Computed values

Formula; Symmetry; Method; Hydrostatic pressure coefficient of the energy gap [meV/GPa]; Computed ∂Eg/∂(ln V) [eV]; Computed derivative of the smallest direct gap with respect to ln V [eV]; Hydrostatic bulk modulus [GPa]
Cs(NH₃)NH₂; Pnma, No. 62; r2SCAN; 282; -3.84; -3.84; 13.6